Relaxed structures from a DFT study of the reaction NH2N(CH3)2(g) → NH2* + N(CH3)2* (dissociative adsorption) at the two atoms of one dimer (bare As and bare As) on clean GaAs(001)-c(4×4)β

They can include metastable forms and reference structures, such as a clean host or a free molecule. Learned potentials proposed many of the starting structures, and made any amorphous part.

A slab (As38C2Ga24H20N2), relaxed in r2SCAN+rVV10 with the first 28 atoms held:
86
Lattice="11.2954 0 0 0 11.2954 0 0 0 27.5" pbc="T T F"
H 0.589 0.589 6
H 6.237 0.589 6
H 2.235 2.235 6
H 7.882 2.235 6
H 5.058 5.058 6
H 10.706 5.058 6
H 0.589 6.237 6
H 6.237 6.237 6
H 2.235 7.882 6
H 7.882 7.882 6
H 5.058 10.706 6
H 10.706 10.706 6
As 1.412 1.412 6.994
As 7.06 1.412 6.994
As 4.236 4.236 6.994
As 9.883 4.236 6.994
As 1.412 7.06 6.994
As 7.06 7.06 6.994
As 4.236 9.883 6.994
As 9.883 9.883 6.994
Ga 2.824 0 8.406
Ga 8.472 0 8.406
Ga 0 2.824 8.406
Ga 5.648 2.824 8.406
Ga 2.824 5.648 8.406
Ga 8.472 5.648 8.406
Ga 0 8.472 8.406
Ga 5.648 8.472 8.406
As 9.879 1.428 9.822
As 4.22 1.472 9.817
As 1.474 4.218 9.817
As 7.088 4.203 9.816
As 4.202 7.09 9.817
As 9.89 7.113 9.812
As 1.429 9.878 9.822
As 7.11 9.891 9.815
Ga 5.684 0.057 11.177
Ga 5.611 5.612 11.184
Ga 0.059 5.689 11.168
Ga 8.619 8.619 11.25
Ga 0.042 0.041 11.25
Ga 2.897 2.893 11.308
Ga 8.544 2.873 11.255
Ga 2.877 8.547 11.257
As 7.103 7.106 12.405
As 10.013 4.254 12.584
As 1.451 7.099 12.647
As 4.246 10.014 12.602
As 7.101 1.446 12.65
As 1.459 1.459 12.655
As 4.268 4.266 12.804
As 9.979 9.979 12.806
Ga 8.513 5.712 13.757
Ga 5.721 8.52 13.766
Ga 2.869 0.079 14.12
Ga 0.072 2.883 14.099
Ga 8.603 0.244 14.177
Ga 5.606 2.662 14.17
Ga 2.665 5.604 14.17
Ga 0.247 8.601 14.167
As 7.173 4.385 15.271
As 9.799 7.058 15.308
As 4.399 7.162 15.267
As 7.067 9.799 15.324
As 4.193 1.384 15.721
As 10.024 1.574 15.66
As 1.38 4.193 15.713
As 1.568 10.005 15.687
As 6.179 6.168 16.704
As 8.908 3.462 16.792
As 10.736 5.301 16.794
As 8.01 7.997 16.784
As 3.484 8.895 16.79
As 5.303 10.74 16.798
H 10.476 10.542 17.119
N 9.876 10.104 17.816
H 10.5 9.558 18.426
H 10.984 1.058 18.568
N 9.27 11.161 18.559
H 7.543 10.044 18.906
C 10.27 0.64 19.279
C 8.3 10.587 19.47
H 9.781 1.459 19.809
H 10.819 0.02 20.01
H 7.815 0.096 20.024
H 8.766 9.893 20.192

A slab (As38C2Ga24H20N2), relaxed in r2SCAN+rVV10 with the first 28 atoms held:
86
Lattice="11.2954 0 0 0 11.2954 0 0 0 27.5" pbc="T T F"
H 0.589 0.589 6
H 6.237 0.589 6
H 2.235 2.235 6
H 7.882 2.235 6
H 5.058 5.058 6
H 10.706 5.058 6
H 0.589 6.237 6
H 6.237 6.237 6
H 2.235 7.882 6
H 7.882 7.882 6
H 5.058 10.706 6
H 10.706 10.706 6
As 1.412 1.412 6.994
As 7.06 1.412 6.994
As 4.236 4.236 6.994
As 9.883 4.236 6.994
As 1.412 7.06 6.994
As 7.06 7.06 6.994
As 4.236 9.883 6.994
As 9.883 9.883 6.994
Ga 2.824 0 8.406
Ga 8.472 0 8.406
Ga 0 2.824 8.406
Ga 5.648 2.824 8.406
Ga 2.824 5.648 8.406
Ga 8.472 5.648 8.406
Ga 0 8.472 8.406
Ga 5.648 8.472 8.406
As 9.88 1.426 9.821
As 4.22 1.472 9.819
As 1.474 4.218 9.819
As 7.089 4.201 9.814
As 4.202 7.09 9.815
As 9.892 7.111 9.813
As 1.429 9.878 9.819
As 7.109 9.893 9.817
Ga 5.684 0.059 11.184
Ga 5.61 5.609 11.179
Ga 0.061 5.688 11.175
Ga 8.622 8.621 11.247
Ga 0.047 0.043 11.25
Ga 2.895 2.891 11.311
Ga 8.546 2.872 11.251
Ga 2.874 8.547 11.254
As 7.103 7.103 12.397
As 10.015 4.245 12.585
As 4.235 10.017 12.601
As 1.459 1.46 12.66
As 7.104 1.452 12.655
As 1.455 7.101 12.653
As 4.269 4.267 12.803
As 9.985 9.979 12.802
Ga 8.514 5.707 13.745
Ga 5.708 8.513 13.746
Ga 2.862 0.077 14.132
Ga 0.059 2.865 14.114
Ga 8.625 0.258 14.171
Ga 5.605 2.669 14.174
Ga 2.665 5.597 14.173
Ga 0.257 8.613 14.172
As 7.183 4.394 15.282
As 9.811 7.047 15.287
As 4.405 7.17 15.281
As 7.059 9.806 15.282
As 4.199 1.384 15.725
As 10.037 1.545 15.696
As 1.378 4.189 15.714
As 1.559 10.013 15.711
As 6.196 6.185 16.723
As 8.008 8.003 16.729
As 8.914 3.452 16.802
As 10.739 5.302 16.797
As 3.491 8.907 16.801
As 5.32 10.739 16.791
H 10.847 10.812 17.753
H 9.513 9.964 18.09
N 10.198 10.593 18.511
H 11.241 1.661 18.722
N 9.481 0.539 18.775
H 7.688 10.841 19.169
C 10.432 1.43 19.419
C 8.386 0.22 19.672
H 9.922 2.358 19.681
H 7.854 1.139 19.916
H 10.868 0.979 20.324
H 8.735 11.034 20.6

A slab (As38C2Ga24H20N2), relaxed in r2SCAN+rVV10 with the first 28 atoms held:
86
Lattice="11.2954 0 0 0 11.2954 0 0 0 27.5" pbc="T T F"
H 0.589 0.589 6
H 6.237 0.589 6
H 2.235 2.235 6
H 7.882 2.235 6
H 5.058 5.058 6
H 10.706 5.058 6
H 0.589 6.237 6
H 6.237 6.237 6
H 2.235 7.882 6
H 7.882 7.882 6
H 5.058 10.706 6
H 10.706 10.706 6
As 1.412 1.412 6.994
As 7.06 1.412 6.994
As 4.236 4.236 6.994
As 9.883 4.236 6.994
As 1.412 7.06 6.994
As 7.06 7.06 6.994
As 4.236 9.883 6.994
As 9.883 9.883 6.994
Ga 2.824 0 8.406
Ga 8.472 0 8.406
Ga 0 2.824 8.406
Ga 5.648 2.824 8.406
Ga 2.824 5.648 8.406
Ga 8.472 5.648 8.406
Ga 0 8.472 8.406
Ga 5.648 8.472 8.406
As 9.879 1.427 9.818
As 4.22 1.472 9.822
As 1.475 4.218 9.82
As 7.088 4.204 9.812
As 4.203 7.089 9.812
As 9.893 7.11 9.818
As 1.427 9.88 9.818
As 7.109 9.894 9.818
Ga 0.042 0.042 11.248
Ga 5.684 0.059 11.188
Ga 8.543 2.873 11.246
Ga 5.612 5.612 11.179
Ga 0.062 5.684 11.18
Ga 2.876 8.549 11.245
Ga 2.895 2.893 11.314
Ga 8.622 8.624 11.252
As 7.102 7.105 12.398
As 10.011 4.237 12.589
As 1.459 7.11 12.645
As 4.238 10.008 12.6
As 1.46 1.452 12.661
As 7.102 1.462 12.652
As 4.273 4.27 12.804
As 9.986 9.986 12.806
Ga 8.512 5.706 13.743
Ga 5.703 8.503 13.759
Ga 2.86 0.06 14.129
Ga 0.053 2.848 14.112
Ga 8.613 0.265 14.17
Ga 5.615 2.681 14.182
Ga 2.682 5.62 14.161
Ga 0.268 8.618 14.172
As 7.175 4.418 15.291
As 9.816 7.069 15.258
As 4.417 7.163 15.316
As 7.063 9.817 15.267
As 4.202 1.375 15.707
As 10.018 1.557 15.717
As 1.363 4.209 15.677
As 1.562 10.013 15.721
As 8.037 8.036 16.712
As 8.916 3.5 16.794
As 10.743 5.334 16.771
As 6.223 6.2 16.762
As 3.496 8.912 16.813
As 5.331 10.747 16.786
H 3.587 4.215 17.228
N 4.343 4.166 17.909
H 4.289 3.215 18.299
H 1.978 5.028 18.71
N 4.054 5.13 18.927
C 2.728 4.93 19.496
H 6.058 5.158 19.499
C 5.076 5.012 19.948
H 2.623 3.934 19.961
H 2.542 5.695 20.251
H 5.058 4.018 20.432
H 4.912 5.772 20.71

A slab (As38C2Ga24H20N2), relaxed in r2SCAN+rVV10 with the first 28 atoms held:
86
Lattice="11.2954 0 0 0 11.2954 0 0 0 27.5" pbc="T T F"
H 0.589 0.589 6
H 6.237 0.589 6
H 2.235 2.235 6
H 7.882 2.235 6
H 5.058 5.058 6
H 10.706 5.058 6
H 0.589 6.237 6
H 6.237 6.237 6
H 2.235 7.882 6
H 7.882 7.882 6
H 5.058 10.706 6
H 10.706 10.706 6
As 1.412 1.412 6.994
As 7.06 1.412 6.994
As 4.236 4.236 6.994
As 9.883 4.236 6.994
As 1.412 7.06 6.994
As 7.06 7.06 6.994
As 4.236 9.883 6.994
As 9.883 9.883 6.994
Ga 2.824 0 8.406
Ga 8.472 0 8.406
Ga 0 2.824 8.406
Ga 5.648 2.824 8.406
Ga 2.824 5.648 8.406
Ga 8.472 5.648 8.406
Ga 0 8.472 8.406
Ga 5.648 8.472 8.406
As 9.874 1.431 9.824
As 4.221 1.467 9.807
As 1.468 4.226 9.816
As 7.089 4.22 9.81
As 4.206 7.091 9.823
As 9.889 7.11 9.816
As 1.431 9.868 9.821
As 7.12 9.874 9.82
Ga 0.016 0.007 11.243
Ga 5.68 0.044 11.161
Ga 8.548 2.905 11.243
Ga 5.646 5.646 11.192
Ga 0.057 5.693 11.179
Ga 2.898 2.896 11.285
Ga 2.878 8.543 11.269
Ga 8.627 8.603 11.278
As 7.115 7.117 12.482
As 1.458 1.433 12.594
As 7.105 1.46 12.587
As 10.018 4.261 12.611
As 4.26 9.996 12.604
As 1.431 7.113 12.674
As 4.285 4.288 12.766
As 9.953 9.977 12.837
Ga 8.556 5.733 13.832
Ga 5.829 8.654 13.848
Ga 2.848 0.063 14.075
Ga 5.544 2.601 14.072
Ga 0.08 2.809 14.061
Ga 2.672 5.583 14.13
Ga 8.454 0.19 14.181
Ga 0.219 8.603 14.225
As 7.262 4.213 15.245
As 4.349 7.254 15.261
As 9.867 6.957 15.504
As 7.157 9.829 15.459
As 10.03 1.471 15.602
As 1.498 4.057 15.638
As 4.113 1.439 15.651
As 1.553 10.044 15.701
As 6.259 6.1 16.493
As 5.318 10.857 16.727
As 9.013 3.341 16.789
As 10.903 5.116 16.771
As 3.509 9.006 16.806
As 8.203 7.549 17.396
H 5.595 3.385 17.493
H 4.025 4.203 17.652
C 5.035 4.115 18.076
N 5.751 5.388 18.121
H 9.532 5.911 18.714
N 8.598 6.312 18.717
H 4.048 6.544 18.701
H 7.89 5.588 18.834
C 5.088 6.356 18.996
H 5.624 7.308 18.992
H 4.948 3.739 19.098
H 5.097 5.962 20.015

A slab (As38C2Ga24H20N2), relaxed in r2SCAN+rVV10 with the first 28 atoms held:
86
Lattice="11.2954 0 0 0 11.2954 0 0 0 27.5" pbc="T T F"
H 0.589 0.589 6
H 6.237 0.589 6
H 2.235 2.235 6
H 7.882 2.235 6
H 5.058 5.058 6
H 10.706 5.058 6
H 0.589 6.237 6
H 6.237 6.237 6
H 2.235 7.882 6
H 7.882 7.882 6
H 5.058 10.706 6
H 10.706 10.706 6
As 1.412 1.412 6.994
As 7.06 1.412 6.994
As 4.236 4.236 6.994
As 9.883 4.236 6.994
As 1.412 7.06 6.994
As 7.06 7.06 6.994
As 4.236 9.883 6.994
As 9.883 9.883 6.994
Ga 2.824 0 8.406
Ga 8.472 0 8.406
Ga 0 2.824 8.406
Ga 5.648 2.824 8.406
Ga 2.824 5.648 8.406
Ga 8.472 5.648 8.406
Ga 0 8.472 8.406
Ga 5.648 8.472 8.406
As 9.878 1.429 9.821
As 4.219 1.473 9.818
As 1.473 4.218 9.817
As 7.089 4.202 9.817
As 4.202 7.089 9.816
As 9.89 7.112 9.814
As 1.429 9.879 9.823
As 7.112 9.89 9.814
Ga 5.687 0.058 11.174
Ga 5.61 5.611 11.183
Ga 0.058 5.686 11.172
Ga 8.62 8.62 11.25
Ga 0.04 0.042 11.25
Ga 2.895 2.895 11.308
Ga 8.546 2.874 11.256
Ga 2.876 8.546 11.256
As 7.104 7.106 12.401
As 7.102 1.448 12.649
As 10.014 4.25 12.594
As 1.45 7.099 12.645
As 4.253 10.012 12.595
As 1.456 1.461 12.655
As 4.267 4.266 12.803
As 9.978 9.982 12.808
Ga 8.51 5.713 13.757
Ga 5.72 8.516 13.764
Ga 2.877 0.079 14.106
Ga 0.077 2.88 14.114
Ga 8.6 0.247 14.179
Ga 5.606 2.663 14.169
Ga 2.664 5.606 14.169
Ga 0.247 8.602 14.167
As 7.162 4.394 15.27
As 9.795 7.062 15.306
As 4.397 7.16 15.264
As 7.067 9.796 15.321
As 4.19 1.383 15.716
As 10.012 1.579 15.682
As 1.384 4.197 15.72
As 1.577 10.012 15.672
As 6.173 6.173 16.706
As 8.898 3.487 16.792
As 10.738 5.311 16.793
As 8.018 8.007 16.797
As 3.481 8.896 16.781
As 5.298 10.738 16.791
H 10.387 10.608 17.219
N 10.058 9.782 17.736
H 10.842 9.135 17.762
H 8.57 0.504 18.488
H 7.715 10.254 18.72
H 11.021 0.564 19.099
N 9.764 10.138 19.089
C 8.519 10.882 19.101
H 0.476 10.336 19.637
C 10.852 10.923 19.657
H 8.284 11.166 20.127
H 10.618 11.166 20.695

A slab (As38C2Ga24H20N2), relaxed in r2SCAN+rVV10 with the first 28 atoms held:
86
Lattice="11.2954 0 0 0 11.2954 0 0 0 27.5" pbc="T T F"
H 0.589 0.589 6
H 6.237 0.589 6
H 2.235 2.235 6
H 7.882 2.235 6
H 5.058 5.058 6
H 10.706 5.058 6
H 0.589 6.237 6
H 6.237 6.237 6
H 2.235 7.882 6
H 7.882 7.882 6
H 5.058 10.706 6
H 10.706 10.706 6
As 1.412 1.412 6.994
As 7.06 1.412 6.994
As 4.236 4.236 6.994
As 9.883 4.236 6.994
As 1.412 7.06 6.994
As 7.06 7.06 6.994
As 4.236 9.883 6.994
As 9.883 9.883 6.994
Ga 2.824 0 8.406
Ga 8.472 0 8.406
Ga 0 2.824 8.406
Ga 5.648 2.824 8.406
Ga 2.824 5.648 8.406
Ga 8.472 5.648 8.406
Ga 0 8.472 8.406
Ga 5.648 8.472 8.406
As 9.88 1.426 9.82
As 4.217 1.474 9.817
As 1.473 4.219 9.818
As 7.089 4.203 9.816
As 4.201 7.09 9.816
As 9.891 7.111 9.814
As 1.429 9.879 9.822
As 7.109 9.892 9.815
Ga 5.681 0.058 11.176
Ga 5.609 5.611 11.182
Ga 0.06 5.687 11.175
Ga 8.62 8.621 11.248
Ga 0.043 0.042 11.252
Ga 2.894 2.894 11.31
Ga 8.545 2.871 11.25
Ga 2.874 8.546 11.257
As 7.103 7.107 12.398
As 7.096 1.452 12.644
As 10.016 4.242 12.588
As 4.244 10.016 12.599
As 1.462 1.455 12.661
As 1.449 7.104 12.651
As 4.267 4.267 12.804
As 9.983 9.979 12.807
Ga 8.517 5.712 13.743
Ga 5.719 8.521 13.758
Ga 2.871 0.072 14.129
Ga 0.084 2.879 14.112
Ga 8.6 0.249 14.162
Ga 5.602 2.662 14.171
Ga 2.666 5.609 14.17
Ga 0.249 8.605 14.182
As 7.164 4.4 15.258
As 9.798 7.059 15.289
As 4.399 7.17 15.267
As 7.069 9.801 15.312
As 4.201 1.379 15.726
As 10.007 1.578 15.671
As 1.384 4.199 15.721
As 1.565 10.014 15.703
As 6.185 6.184 16.701
As 8.9 3.494 16.778
As 10.736 5.318 16.785
As 8.021 8.001 16.768
As 3.488 8.901 16.793
As 5.321 10.739 16.806
H 10.06 10.619 17.229
N 10.052 9.876 17.928
H 10.992 9.894 18.349
H 9.296 0.998 18.657
N 9.068 10.232 18.905
C 9.316 0.26 19.459
H 8.919 8.244 19.518
C 9.102 9.227 19.95
H 10.295 0.319 19.966
H 8.531 0.504 20.176
H 10.078 9.207 20.468
H 8.326 9.447 20.683

A slab (As38C2Ga24H20N2), relaxed in r2SCAN+rVV10 with the first 28 atoms held:
86
Lattice="11.2954 0 0 0 11.2954 0 0 0 27.5" pbc="T T F"
H 0.589 0.589 6
H 6.237 0.589 6
H 2.235 2.235 6
H 7.882 2.235 6
H 5.058 5.058 6
H 10.706 5.058 6
H 0.589 6.237 6
H 6.237 6.237 6
H 2.235 7.882 6
H 7.882 7.882 6
H 5.058 10.706 6
H 10.706 10.706 6
As 1.412 1.412 6.994
As 7.06 1.412 6.994
As 4.236 4.236 6.994
As 9.883 4.236 6.994
As 1.412 7.06 6.994
As 7.06 7.06 6.994
As 4.236 9.883 6.994
As 9.883 9.883 6.994
Ga 2.824 0 8.406
Ga 8.472 0 8.406
Ga 0 2.824 8.406
Ga 5.648 2.824 8.406
Ga 2.824 5.648 8.406
Ga 8.472 5.648 8.406
Ga 0 8.472 8.406
Ga 5.648 8.472 8.406
As 9.88 1.428 9.822
As 4.218 1.474 9.818
As 1.473 4.219 9.819
As 7.09 4.201 9.814
As 4.202 7.09 9.816
As 9.893 7.109 9.815
As 1.427 9.88 9.819
As 7.111 9.892 9.815
Ga 5.685 0.061 11.175
Ga 5.611 5.609 11.179
Ga 0.058 5.683 11.181
Ga 8.624 8.621 11.247
Ga 0.045 0.043 11.252
Ga 2.892 2.893 11.311
Ga 8.548 2.876 11.254
Ga 2.87 8.546 11.252
As 7.11 7.1 12.394
As 7.103 1.453 12.648
As 10.016 4.241 12.601
As 4.238 10.018 12.59
As 1.458 1.459 12.663
As 1.45 7.103 12.652
As 4.267 4.269 12.802
As 9.985 9.98 12.806
Ga 5.709 8.512 13.732
Ga 8.523 5.719 13.757
Ga 2.873 0.077 14.123
Ga 0.07 2.863 14.132
Ga 8.613 0.255 14.168
Ga 5.606 2.669 14.167
Ga 2.66 5.601 14.17
Ga 0.256 8.612 14.18
As 7.171 4.401 15.269
As 9.809 7.059 15.313
As 4.404 7.169 15.263
As 7.064 9.797 15.27
As 4.204 1.386 15.72
As 10.013 1.554 15.707
As 1.38 4.197 15.725
As 1.571 10.02 15.701
As 6.187 6.188 16.708
As 8.898 3.478 16.794
As 10.735 5.304 16.807
As 8.006 8.012 16.752
As 3.507 8.911 16.781
As 5.334 10.741 16.776
H 10.837 10.561 18.056
H 0.953 8.64 18.356
H 9.151 10.499 18.601
C 10.171 10.189 18.837
N 10.24 8.736 18.89
H 0.313 7.195 19.179
C 0.298 8.283 19.152
H 8.434 8.344 19.6
H 10.463 10.647 19.799
N 9.392 8.192 19.903
H 0.684 8.668 20.112
H 9.513 8.729 20.769
